crystal; symmetry; system; functional; remark; result; experimental value
W5Mo3; P2; +2.25% shear strain between [001] and [010]; DFT (PBE); -; "density of states within about 0.2 eV of the Fermi energy 0.509 states/eV per atom; E(ε) − E(0) 3.415 meV per atom; shear stress τ 3.004 GPa"; -
permingeatite (Cu3SbSe4); -; +1.5% shear, axes [110] and [001]; DFT (PBE); -; "density of states within about 0.2 eV of the Fermi energy 0.370 states/eV per atom; E(ε) − E(0) 0.471 meV per atom; shear stress τ 0.420 GPa"; -
9R Cu; -; -; DFT (PBEsol); -; "density of states within about 0.2 eV of the Fermi energy 0.300 states/eV per atom; average v_F 10.24 10⁵ m/s"; -
trigonal CoCuSn2; P-3m1, no. 164; (11-20) in-plane biaxial strain of -1.6%; optB86b-vdW; -; "density of states within about 0.2 eV of the Fermi energy 0.633 states/eV per atom; average v_F 5.524 10⁵ m/s; E(ε) − E(0) 4.535 meV per atom; average of the two in-plane principal stresses (tension taken as positive) -2.525 GPa"; -
hexagonal AuPt; P-6m2, no. 187; +0.5% [0001] uniaxial strain; WC; -; "density of states within about 0.2 eV of the Fermi energy 0.511 states/eV per atom; average v_F 7.289 10⁵ m/s"; -
Co3Au5; P4mm; -; DFT (PBE); -; "density of states within about 0.2 eV of the Fermi energy 0.851 states/eV per atom; spin polarization P close to the Fermi level -61.36 %; highest spin moment of any atom 1.860 Bohr magnetons"; -
orthorhombic Si6Ta2W; C222, no. 21; -; LAK; -; density of states within about 0.2 eV of the Fermi energy 0.251 states/eV per atom; -
orthorhombic Al2In2N3P; Pmm2, no. 25; -; PBE+D4; -; density of states within about 0.2 eV of the Fermi energy 0.080 states/eV per atom; -
cubic AlCaHfO6Sr; F-43m, no. 216; (001) in-plane biaxial strain of -4.5%; revTPSS; -; density of states within about 0.2 eV of the Fermi energy 0.410 states/eV per atom; -
orthorhombic VW2; Fmmm, no. 69; (001) in-plane biaxial strain of +0.8%; DFT (PBEsol); -; "density of states within about 0.2 eV of the Fermi energy 0.550 states/eV per atom; average v_F 6.275 10⁵ m/s; E(ε) − E(0) 2.811 meV per atom; average of the two in-plane principal stresses (tension taken as positive) 3.675 GPa"; -
tetragonal B2FeMo2; P4/mbm, no. 127; -1% [100] uniaxial strain; DFT (PBEsol); -; "density of states within about 0.2 eV of the Fermi energy 0.538 states/eV per atom; spin polarization P close to the Fermi level -34.26 %; highest spin moment of any atom 1.567 Bohr magnetons; E(ε) − E(0) 1.139 meV per atom; axial stress under uniaxial loading (tensile positive) -3.602 GPa"; -
Pb2FeNbO6; P4/mmm; -0.8% biaxial strain in the (001) plane; DFT (r2SCAN); -; "density of states within about 0.2 eV of the Fermi energy 0.131 states/eV per atom; spin polarization P close to the Fermi level -65.72 %; highest spin moment of any atom 4.030 Bohr magnetons; E(ε) − E(0) 1.943 meV per atom; average of the two in-plane principal stresses (tension taken as positive) -2.536 GPa"; unstrained PbFe0.5Nb0.5O3 (alloy, rhombohedral perovskite, R3): ordered moment = 2.55 μB (polycrystal, for Fe, 4.2 K, neutron diffraction)
PtIrGeSi; P4mm; -; PW91; -; "density of states within about 0.2 eV of the Fermi energy 0.380 states/eV per atom; average v_F 5.279 10⁵ m/s"; -
rhombohedral Al2BiP; R3m, no. 160; +1.5% (11-20) biaxial strain, out-of-plane dimension fixed; DFT (PBE); -; "density of states within about 0.2 eV of the Fermi energy 0.059 states/eV per atom; E(ε) − E(0) 4.675 meV per atom; average of the two in-plane principal stresses (tension taken as positive) 1.832 GPa"; -
trigonal Rh3Si2; P-3m1, no. 164; (0001) in-plane biaxial strain of -2%; DFT (r2SCAN); -; "density of states within about 0.2 eV of the Fermi energy 0.234 states/eV per atom; E(ε) − E(0) 10.85 meV per atom; average of the two in-plane principal stresses (tension taken as positive) -6.008 GPa"; -
tetragonal CdMg2S4Sn; P4/mmm, no. 123; -; DFT (PBEsol); -; density of states within about 0.2 eV of the Fermi energy 0.082 states/eV per atom; -
cubic CCo3Li; Pm-3m, no. 221; -; DFT (PBEsol); -; "density of states within about 0.2 eV of the Fermi energy 1.028 states/eV per atom; spin polarization P close to the Fermi level -81.25 %; highest spin moment of any atom 0.737 Bohr magnetons"; -
rock-salt CTa; -; -; RPBE; -; "density of states within about 0.2 eV of the Fermi energy 0.324 states/eV per atom; average v_F 9.403 10⁵ m/s"; -
tetragonal O6RuSnSr2; I4/m, no. 87; -; DFT (PBE); not the ground state; "density of states within about 0.2 eV of the Fermi energy 0.390 states/eV per atom; spin polarization P close to the Fermi level -99.78 %"; -
orthorhombic CuLaZn; Imm2, no. 44; cell parameters taken from CeCuZn; DFT-LDA; -; density of states within about 0.2 eV of the Fermi energy 0.610 states/eV per atom; -
trigonal CGeSnTa; P3m1, no. 156; at 3 GPa; DFT (PBEsol); -; density of states within about 0.2 eV of the Fermi energy 0.638 states/eV per atom; -
orthorhombic AlB3P4; Imm2, no. 44; -; GFN1-xTB (tight binding); -; density of states within about 0.2 eV of the Fermi energy 0.137 states/eV per atom; -
B20 AuBe; -; -; DFT (r2SCAN); -; density of states within about 0.2 eV of the Fermi energy 0.223 states/eV per atom; -
In3GaSbBi3; Pmm2; +0.5% uniaxial strain along [100]; vdW-DF-C09; doubtful; density of states within about 0.2 eV of the Fermi energy 0.317 states/eV per atom; -
NbTi2TaC4; Pmmm; at 16 GPa; r2SCAN+rVV10; -; density of states within about 0.2 eV of the Fermi energy 0.356 states/eV per atom; -
HfTiN2; P-6m2; -; DFT (PBE); -; density of states within about 0.2 eV of the Fermi energy 0.282 states/eV per atom; -
tetragonal FeO6Sr2Ta; P4/mmm, no. 123; -; DFT (PBEsol); -; "density of states within about 0.2 eV of the Fermi energy 0.269 states/eV per atom; spin polarization P close to the Fermi level -43.52 %; highest spin moment of any atom 3.107 Bohr magnetons"; -
TaMnB4; R3m; +2% biaxial strain in the (0001) plane; DFT (PBEsol); -; "density of states within about 0.2 eV of the Fermi energy 0.402 states/eV per atom; spin polarization P close to the Fermi level 14.92 %; highest spin moment of any atom 1.389 Bohr magnetons; E(ε) − E(0) 11.21 meV per atom; average of the two in-plane principal stresses (tension taken as positive) 10.84 GPa"; -
trigonal PdPt; P-3m1, no. 164; -; vdW-DF2; -; "density of states within about 0.2 eV of the Fermi energy 2.034 states/eV per atom; average v_F 2.713 10⁵ m/s"; -
hexagonal Hf6NiSb2; P-62m, no. 189; (0001) in-plane biaxial strain of +0.5%; rSCAN; -; density of states within about 0.2 eV of the Fermi energy 0.506 states/eV per atom; -
trigonal S3SeVW; P3m1, no. 156; -; PBE+D3(BJ); -; "density of states within about 0.2 eV of the Fermi energy 0.251 states/eV per atom; spin polarization P close to the Fermi level -29.08 %; highest spin moment of any atom 0.648 Bohr magnetons"; -
orthorhombic CMoSiW; Pmm2, no. 25; (100) in-plane biaxial strain of +1%; DFT-LDA; -; "density of states within about 0.2 eV of the Fermi energy 0.488 states/eV per atom; average v_F 3.859 10⁵ m/s; E(ε) − E(0) 2.049 meV per atom; average of the two in-plane principal stresses (tension taken as positive) 3.018 GPa"; -